Simulation summary

r²SCAN on r²SCAN+rVV10 geometries gives a surface Mo atom (bonded to H and 10 Mo, and to Si of the adsorbate; level with the adsorbate-free surface's top heavy atom; one of 2 alike) beside intact adsorbed SiH3 on bare Mo(110) (coverage 0.89 per nm²) (remark: at best metastable, as a reacted form is lower) a ground-state partial charge on Mo from Bader analysis of 0.13 e and a final-state Bader charge of Mo, including the core-hole charge of -0.35 e.